Formula  Space group  System  Method  Remark  Result
oxygen interstitial (O_i) in a-In-Ga-Zn-O with In:Ga:Zn = 1:4:1  -  at a site where it rests at charge 0 as a peroxide ion, with O bonded to Ga at 1.85 Å, and O bonded to Ga at 1.87 Å, Ga at 2.26 Å  HSE06 (relaxed in HSE06)  a learned potential made the glass; not checked against measurements, and a related check on crystals missed; one site in one model; includes a lasting rearrangement of the glass  E(0/2−) - E_VBM 1.46 eV
Pu2C3-type diyttrium tricarbide  -  r²SCAN geometry  PBEsol + Boltzmann transport with a constant mean free path  the same calculation in r2SCAN missed its lab check  1/(e·abs(mean R_H)) at 295 K 0.528 ×10²² cm⁻³; Hall-effect mobility at 295 K per nm of carrier mean free path 2.37 cm²/Vs
Br-atom loss on electron ionization of gaseous NCl2Br (products: NCl2⁺ + Br + 2 e⁻)  -  -  B2GP-PLYP-D3(BJ)//ωB97X-D3(BJ)  not checked against measurements  reaction threshold energy from thermochemistry at 0 K 11.00 eV
single Nb atom on freestanding 1H-phase MoSe2 monolayer with both Se atoms removed from each of two neighbouring columns  -  -  RPBE on r2SCAN+rVV10 geometries  not checked against measurements; a trap on the path costs more to leave; leaving the opening costs more  activation energy for penetration of the sheet from the site where it lands 0.62 eV
elemental rhodium  Fm-3m  substitutional Zn (Zn_Rh)  PBEsol  this method missed its lab check  formation energy relative to the unstrained crystal at -1.5% hydrostatic volume strain -7 meV; formation energy relative to the unstrained crystal at +1.5% hydrostatic volume strain 2 meV; formation energy relative to the unstrained crystal at -2% biaxial strain in the (111) plane -38 meV; formation energy relative to the unstrained crystal at +2% biaxial strain in the (111) plane -18 meV; formation energy change ΔE_form (uniaxial stress ∥ [100], -1% strain) -4 meV; formation energy change ΔE_form (uniaxial stress ∥ [100], +1% strain) -2 meV
gas-phase DEA process e⁻ + Fe(OH) → Fe + OH⁻  -  -  r2SCAN-D4//ωB97X-D3(BJ)  not checked against measurements; a ground state's spin is unsure  reaction threshold energy from thermochemistry at 0 K 2.13 eV
a shorted capacitor of tetragonal (P4mm) PbTiO3 (001) between Pt(001) electrodes  -  13 cation planes thick, ending in PbO, fcc Pt strained to fit the film, abrupt single-domain model  TASK on r2SCAN+rVV10 geometries  not checked against measurements  out-of-plane E-field in the film (negative if depolarizing) -1.8 MV/cm
beta-trisilicon tetranitride  P6_3/m  Pt at an interstitial site (Pt_i), net magnetization 1 μB (q = +1), 0 μB (q = 0)  HISS  the carrier changes its orbital on the way; one vibration describes it poorly; from an extrapolated curve; such barriers missed their lab check, and real ones can be far lower  classical activation energy for hole capture at charge 0, from the CC diagram 0.58 eV
a (100) superlattice of rutile TiO2 and ZrO2  -  1 and 1 cation planes in turn, stress-free, space group Cmc21, the ideal rutile cell's axes  LDA  not checked against measurements; the cell is polar, so this may be a frozen ferroelectric's response; undoped rutile TiO2 comes out much too soft  ionic polarisation using formal charges 21.0 μC cm⁻²
amorphous 3:1:2 indium-gallium-zinc oxide  -  Ga atom (bonded to 5 O; 3.88 Å from the defect) at interstitial H (charge +1; as a hydroxyl; nearest metals Zn at 2.4 Å, In at 2.7 Å, In at 2.7 Å, In at 2.7 Å and Ga at 3.4 Å)  LAK on r2SCAN geometries  such values missed their lab check; a learned potential made the glass  C_Q (e²qQ/h) of ⁷¹Ga -15.0 MHz
ligand dissociation over Si-terminated Mo5Si3(110) (*Mo(CH3C(CH2)(CH3)N) → *Mo + *CH3C(CH2)(CH3)N)  -  -  rev-vdW-DF2  this method missed its lab check  barrier height from the adsorbed reactant to the transition state 0.94 eV
monoclinic HfO2  P21/c  interstitial Rh, net spin 0 μB at charge +1 and 1 μB at charge 0  HISS  one charge is never the lowest (negative U)  ΔQ (+1/0) 4.86 amu^½ Å; max. atomic displacement, +1/0 0.38 Å
amorphous 1:2:1 indium-gallium-zinc oxide  -  Zn atom (bonded to 5 O; 3.94 Å from the defect) at interstitial H (charge -1; as a hydroxyl; nearest metals Zn at 2.4 Å, Ga at 2.5 Å, Zn at 2.6 Å, Ga at 2.7 Å and Zn at 2.7 Å)  r²SCAN  such values missed their lab check; a learned potential made the glass; it may ionize in a larger cell; metals trap two of the electrons, and in HSE06 such forms are almost never as stable as charge +1  ⁶⁷Zn C_Q 17.4 MHz; quadrupole asymmetry parameter η 0.24
butanal adsorbed on Mo(110), with half a layer of O in threefold hollows (2×1)  -  associative (non-dissociative) adsorption at 0.89 nm⁻²  r2SCAN+rVV10  not checked against measurements  E_ads (negative for stable adsorption) -1.69 eV
Mg,Nb-codoped polar orthorhombic ZrO2 (Pca2₁) with 3.12% Mg and 6.25% Nb on the cation sites  -  at zero stress, single quasirandom Zr29Nb2MgO64 supercell without domain walls, tensor axes: 1 long axis, 3 along P (P = 0 in fluorite)  HSE06  not checked against measurements  stiffness matrix element C44 86 GPa; stiffness matrix element C55 76 GPa; stiffness matrix element C66 115 GPa
amorphous 1:1:2 indium-gallium-zinc oxide  -  Zn atom (bonded to 4 O; 3.18 Å from the defect) at interstitial H (charge +1; as a hydroxyl; nearest metals Zn at 2.6 Å, In at 2.6 Å, In at 2.8 Å, Zn at 2.8 Å and Ga at 3.0 Å)  HSE06 on r2SCAN geometries  such values missed their lab check; a learned potential made the glass  ⁶⁷Zn C_Q 27.5 MHz
TaN  P-6m2  free-standing 0.43 nm diameter [2-1-10] nanowire, 4 atoms per repeat, as Ta2N2  PBEsol on rescaled r2SCAN geometries  -  density of states at the Fermi level 0.628 states/(eV atom)
zinc blende GaN with Zn on 4.17% of the cation sites and O on 4.17% of the anion sites  -  stress-free, one quasi-random Ga46Zn2N46O2 cell  r2SCAN+rVV10  -  ECN(Ga) 4.0; average bond length of Ga 1.942 Å; ECN(Zn) 3.8; average bond length of Zn 2.005 Å; ECN(N) 4.0; average bond length of N 1.942 Å
reaction CoH(PF3)4(g) + 2 SiHCl3(g) → CoSi(s) + SiCl4(g) + 4 PF3(g) + 1/2 H2(g) + 2 HCl(g)  -  -  r2SCAN+rVV10//rev-vdW-DF2  this method missed its lab check, putting depositions too far uphill  electronic contribution to the reaction energy 3.40 eV; reaction Gibbs energy at 200 °C with all gaseous species at partial pressures of 1 bar -0.04 eV; reaction Gibbs energy at 300 °C with all gaseous species at partial pressures of 1 bar -0.69 eV; reaction Gibbs energy at 400 °C with all gaseous species at partial pressures of 1 bar -1.33 eV
reaction Ru(cymene)(tmm)(g) + 28 N2O(g) → Ru(s) + 14 CO2(g) + 10 H2(g) + 28 N2(g)  -  cymene: p-cymene, tmm: trimethylenemethane  ωB97M(2) with measured sublimation enthalpies  the same calculation in ωB97M-V missed its lab check  reaction enthalpy ΔH at T = 298 K -82.03 eV
clean NiSi(010) surface (indexed in Pnma with b as the shortest axis)  -  F atom (bonded to Si of the surface; one of 3 alike) of reacted SF6 (split into F3S (on Ni) and 3 × F (on Si)), θ = 0.89 nm⁻²  r2SCAN+rVV10  the thin slab distorts; the surface is metastable, as it has a lower form; other products may be lower  adsorbate–substrate bond distance d(F–Si) 1.61 Å; Δz above the uppermost heavy atom of the adsorbate-free surface 1.6 Å
methyl-terminated amorphous SiO2 with residual OH (2.8 Si-CH3 and 1.4 OH per nm²), a model of SiOCH  -  reaction O-H* + Mo(PhEt)2 → O-Mo(PhEt)(PhEt·H)* (Mo(PhEt)2 = bis(ethylbenzene)molybdenum), 1.45 nm² supercell, gas pressure 10 Pa  transition-state theory on ωB97M-V//r2SCAN+rVV10  r2SCAN+rVV10 missed its lab check on sticking probabilities; a lower path may exist; one patch of a glass that a learned potential made; the product can fall back, so it assumes a further step that takes 1 s; the saddle may be that of another motion; the slab may have a lower form  common logarithm of the net per-site reaction rate in s⁻¹ at 150 °C, competition from other reactions ignored -11.1; common logarithm of the net per-site reaction rate in s⁻¹ at 250 °C, competition from other reactions ignored -11.0; common logarithm of the net per-site reaction rate in s⁻¹ at 350 °C, competition from other reactions ignored -11.7; common logarithm of the net per-site reaction rate in s⁻¹ at 450 °C, competition from other reactions ignored -12.2
water-solvated [CoF(OH)(H2O)4] complex  -  geometry: octahedral, multiplicity: 4  ωB97M-V/SMD//B3LYP-D4 with no outer waters  -  highest occupied orbital eigenvalue ε_H -9.133 eV; lowest unoccupied molecular orbital (LUMO) energy (state may be diffuse) 0.582 eV; continuum solvation energy -173.5 kJ mol⁻¹; total dipole μ_tot 5.31 D
the gas-phase ion-pair formation e⁻ + TiCl4(AsH3) → TiCl4⁻ + AsH3⁺ + e⁻  -  -  PBE0-D3(BJ)//ωB97X-D3(BJ)  not checked against measurements  reaction threshold energy from thermochemistry at 0 K 6.98 eV
Y-doped monoclinic Hf0.5Zr0.5O2 (P21/c) with Y on 18.8% of cation sites and charge-compensating vacancies on 4.69% of O sites  -  zero pressure, one Hf13Zr13Y6O61 SQS  HSE06  not checked against measurements  ⟨ε_∞⟩ 4.18
Si-Si bond scission (Si cluster model: SiH(SiH3)2-SiH3, etchant: 2 × HF, solvent: water)  -  with 3 extra water molecules treated explicitly, 1 mol L⁻¹ preassembled etchant, via an associative pathway  ωB97M-V/C-PCM//B3LYP-D4  this method missed its lab check  largest free energy barrier at 25 °C measured from the reactants or any preceding minimum 147.7 kJ mol⁻¹; log10(k_Eyring/s⁻¹) per bond at 25 °C with 1 mol/L pre-associated etchant -13.1
attack of HCl(aq) that breaks the Si–N bond of Si(OH)3-NH2 (a cluster representing silicon nitride)  -  with 3 extra water molecules treated explicitly, 1 mol L⁻¹ preassembled etchant, via an associative pathway  B3LYP-D4/C-PCM  this method missed its lab check; ωB97M-V's Si-N barriers are far below those from measured etch rates  Gibbs free energy at 25 °C of the upper point relative to the lower point (points taken from the ωB97M-V barrier) 60.6 kJ mol⁻¹
4H-SiC(0001) with H on all other sites  -  reaction CH3* → CH2* + H* (decomposition of an adsorbed fragment; the group's H moves to a surface Si atom that is two bonds from its site) at two neighbouring top atoms (Si-CH3 and bare Si), surface supercell of 0.98 nm²  transition-state theory on ωB97M-V//r2SCAN+rVV10  r2SCAN+rVV10 missed its lab check on barriers  log10 of the rate coefficient for crossing the barrier, in s⁻¹, at 1100 °C 7.9; log10 of the rate coefficient for crossing the barrier, in s⁻¹, at 1350 °C 8.7; log10 of the rate coefficient for crossing the barrier, in s⁻¹, at 1600 °C 9.3
shorted metal-ferroelectric-metal structure of Pca2_1 Hf0.5Zr0.5O2(111) with Ru(0001) as top and bottom electrodes  -  6 cation planes thick, ordered alloy, hcp Ru strained to fit the film, abrupt single-domain model, polarization counted from cubic fluorite, polarized from bottom to top, with one O vacancy in the outermost layer at the top interface, one per 45 Å², neutral cell  RPBE on r2SCAN+rVV10 geometries  not checked against measurements  uncorrected vacancy formation energy referenced to O2 at 0 K 3.32 eV
amorphous InGaZnO4 (cooled at 270 K/ps)  -  Zn atom (bonded to 4 O; 3.32 Å from the defect) at an O vacancy holding two H (charge +2; as one H on metal and a hydroxyl; the missing O was bonded to 1 In, 1 Ga and 2 Zn; nearest metals Ga at 1.8 Å, Zn at 2.1 Å, In at 2.3 Å, Zn at 2.5 Å and Zn at 3.3 Å)  r²SCAN  such values missed their lab check; a learned potential made the glass  ⁶⁷Zn C_Q 22.5 MHz; quadrupole asymmetry parameter η 0.10
CH3CHNCH3 adsorbed on Si-terminated MnP-type RhSi(011) (axes b < a < c)  -  -  rev-vdW-DF2  this method missed its lab check  adsorption energy (negative values indicate binding) -1.58 eV; formation energy relative to CH4(g), NH3(g) and H2(g) 1.88 eV
InGaZnO4 (R3m) with B on 25% of the Ga sites (3.1×10²¹ cm⁻³)  -  crystal with Ga and Zn in separate layers, periodic array of neutral dopants, at the undoped r2SCAN lattice, site symmetry 3m, no spin-orbit coupling  r²SCAN  not checked against measurements  conduction band velocity renormalization v/v_undoped at the nominal Fermi level for one electron per dopant (corrected for Brillouin-zone folding) 0.86; spectral weight of the unfolded conduction band at the level corresponding to one electron per dopant 53 %; B-derived fraction of the conduction band (CB) at the nominal Fermi level for one electron per impurity 2.9 %; wavefunction weight of the undoped conduction band on the replaced atom, at the nominal Fermi level for one electron per impurity atom 4.3 %